Computed values

zinc-blende BP [F-43m], K_B center by r2SCAN with HSE06 band edges (remark: not converged with the cell's size; unreliable, as a larger cell changes the relaxation energy greatly) → relaxation energy (electron capture at charge +1) 0.44 eV, mean phonon energy (electron capture at charge +1) 29 meV
c-BAs, Ca_B center by DD-RSH-CAM (remark: not converged with the cell's size; this method missed its lab check) → transition level above valence band (+1/0) 0.33 eV, transition level below conduction band (+1/0) 1.47 eV
individual V atom on the (110) surface of Rh by DFT (PBEsol) (remark: the same calculation in r2SCAN+rVV10 missed its lab check on metal adatoms; functionals disagree on its spin; one such structure, met by chance) → adsorption energy from the free atom, once it has entered or rearranged the surface -6.811 eV
reaction Ru(acac)2(CO)2* + O* → Ru(acac)(CO)2* + CH3C(O)2CHC(CH3)O* on Ru(0001) precovered with 5.0 O per nm², 1.59 nm² cell, acac: acetylacetonate by harmonic transition-state theory on RPBE//rev-vdW-DF2 (remark: a lower path, on which other bonds change too, may exist; only an estimate, as no saddle converged; may be too fast, as any rise to the separated fragments isn't counted) → log10 of the forward rate constant in s⁻¹ (200 °C, per site at unit coverages) 1.7, log10 of the forward rate constant in s⁻¹ (300 °C, per site at unit coverages) 3.8, log10 of the forward rate constant in s⁻¹ (400 °C, per site at unit coverages) 5.3